Computed values

ZrSi$_5$C$_2$Ge$_4$ (#6); LAK (remark: doubtful: it includes the strain energy of another functional's geometry); energy of formation 0.24 eV/atom
Pd3As (I-4); GGA-PBEsol (remark: doubtful: it includes the strain energy of another functional's geometry); energy of formation -0.32 eV/atom
RuCoNi2Si8 (Cm); r²SCAN (remark: doubtful: it includes the strain energy of another functional's geometry); energy of formation -0.38 eV/atom
Ga2Al2SbPAs2 (Aem2), -3% biaxial strain in the (010) plane; r²SCAN; calculated band gap 0.68 eV
ordered W$_{0.5}$Mo$_{0.5}$O$_3$ (#85), -0.75% uniaxial strain along [100]; GGA-PBE; calculated band gap 0.64 eV
MgZn2O3 (Cmc21); GGA-PBEsol; longest distance from Zn to its first shell of neighbours 1.986 Å
MnFePt2 (Pmmm), +1.6% uniaxial strain along [010]; GGA-PBE; net moment 0.00 μB/atom
CoCu$_5$Sn$_6$ (#164); GGA-PBEsol (remark: without LO-TO splitting); top optical phonon 263 cm-1